Calculated properties

Formula, Space group, Case, Method, Result, lab value
ScSbSe, P4/nmm, -, PBEsol, lowest zone-centre optic mode frequency (negative when imaginary) 47.32 cm-1, -
Bi2O2Se, I4/mmm, +3% biaxial strain in the (100) plane, HISS, lowest zone-centre optic mode frequency (negative when imaginary) -64.02 cm-1, -
ZnSiN2, I-42d, -, PBEsol, lowest zone-centre optic mode frequency (negative when imaginary) 179.1 cm-1; mean electronic dielectric constant ε∞ 5.238; directionally averaged long-wavelength refractive index 2.289; Δn (ne − no) -0.032, "ZnSiN2 (Pna21): refractive index = 2.205 (film, at 676.4 nm, along c, TE max guided mode, assumed to be n_z)"
MnHfBr6, R-3, -, r²SCAN, lowest zone-centre optic mode frequency (negative when imaginary) 59.55 cm-1, -
GeBiTe2Se, C2, -, rVV10, lowest zone-centre optic mode frequency (negative when imaginary) 18.97 cm-1, -
GeO2, I4/m, -, SevenNet-0+D3(BJ) (machine-learned potential), lowest zone-centre optic mode frequency (negative when imaginary) 123.9 cm-1, -
PbHg4Te5, Imm2, -, MACE-MPA-0 (machine-learned potential), lowest zone-centre optic mode frequency (negative when imaginary) 18.54 cm-1, -
Be2Zn3Se3Te2, R3m, -, PBEsol, lowest zone-centre optic mode frequency (negative when imaginary) 36.78 cm-1, -
K2SrSnTe4, I-42m, -, HSE12s, lowest zone-centre optic mode frequency (negative when imaginary) 49.06 cm-1, -
CuPdAg4, C2/m, -, HSE06, lowest zone-centre optic mode frequency (negative when imaginary) 70.71 cm-1, -
AlGa3AsSb3, Pmm2, -, PET-OMAD-S (machine-learned potential), lowest zone-centre optic mode frequency (negative when imaginary) 50.19 cm-1, -
Ti2VAlC2, P6_3mc, -, PBEsol, lowest zone-centre optic mode frequency (negative when imaginary) 81.97 cm-1; phonon-induced electrical resistivity parallel to the basal plane at 300 K 25.11 uOhm cm; phonon-limited resistivity along the c axis at 300 K 48.80 uOhm cm; electron-phonon coupling parameter 0.193; conduction-electron mean free path at 300 K 8.447 nm, -
In2B2NSb3, P3m1, -, r²SCAN, lowest zone-centre optic mode frequency (negative when imaginary) 27.30 cm-1, -
Ag2HgZrSTe3, Cm, -, PBEsol, lowest zone-centre optic mode frequency (negative when imaginary) 21.76 cm-1, -
CsPbCO3F, P-6m2, "biaxially strained by +1.5% in the (0001) plane, cell otherwise fixed", PBEsol+SOC, lowest zone-centre optic mode frequency (negative when imaginary) -91.51 cm-1, -
Sc2ZnAl3, R-3m, -, PET-MAD-S 1.6 (machine-learned potential), lowest zone-centre optic mode frequency (negative when imaginary) 142.0 cm-1, -